- beta-trisilicon tetranitride, Au_Si center, charge -1, atom: Au with 4 N at 1.97 to 2.22 Å, part of the defect: r²SCAN ΔSCF (remark: such values missed their lab check, which had only other elements; the ground state's spin is unsure; the frozen core may make Au's shifts too large) initial-state part of the Au 4f shift (relative to Au on Si's site at charge -3) 3.13 eV
- elemental silicon-I, Au_Si–V_Si center, charge -1, atom: Au with 6 Si at 2.65 to 2.66 Å, part of the defect: r²SCAN ΔSCF (remark: such values missed their lab check, which had only other elements; the reference defect: the ground state's spin is unsure; one k-point can split like atoms by about 0.3 eV; the frozen core may make Au's shifts too large) initial-state part of the Au 4f shift (relative to Au on Si's site at charge -1) 0.63 eV
- bixbyite In2O3 (Ia-3), Au on In's site, charge +2, on the In site with 6 O at 2.18 Å, atom: Au with 6 O at 2.03 Å, part of the defect: r²SCAN ΔSCF (remark: such values missed their lab check, which had only other elements; the frozen core may make Au's shifts too large) initial-state part of the Au 4f shift (relative to Au on In's site at charge 0) 3.68 eV